| Formula | Symmetry | Method | Smallest first-neighbour distance of iodine [angstrom] | Maximum first-shell bond length around iodine [angstrom] |
|---|---|---|---|---|
| CuAl2S3I | Cm | HSE06 | 2.506 | 2.672 |